At the r²SCAN level, the orthorhombic AsNb2P(010) surface (Imm2, no. 44) (slab thickness = 10.2 Å) shows a surface energy γ of 2.4 J/m^2.
At the HSE06 level, V_{Zn}⁰ in tetragonal Mg3SnZn2 (P4/mmm, no. 123) (54-atom supercell, elemental reference states) (remark: doubtful: it includes the strain energy of another functional's geometry) shows an E_form of 0.2 eV.
At the LDA level, a sheet of IrSnSe4 (C2/m) (1 layer) shows a WF of 5.9 eV.
At the HSE06 level, Zn substituting for Al in Cs2Al2P2O9 (P-1) (1 in 4) shows a calculated width of the largest electronic gap close to EF of 4.486 eV, a calculated ε(lowest unoccupied) − ε(highest occupied) of 1.619 eV, a cell spin magnetic moment of 1 Bohr magnetons and a maximum local spin moment of 0.785 Bohr magnetons.
At the LDA level, a sheet of Cr2PdTe6 (P-31m) (1 layer) (remark: doubtful) shows a WF of 5.2 eV.
According to GGA-PBEsol, tetragonal Fe5Ni3PdPt (P4mm, no. 99) has a lowest Γ-point phonon frequency excluding acoustic modes (imaginary reported as negative) of 58.47 cm-1.
At the r²SCAN level, Zr2Pt2GaAl (P-6m2) shows an a-axis lattice constant of 4.459 Å and a c of 6.016 Å.
According to HSE06, the tetragonal BiGa2Sn2(100) surface (P4/mbm, no. 127) (slab thickness = 8.6 Å) (remark: doubtful: it includes the strain energy of another functional's geometry) has a surface energy γ of 0.4 J/m^2.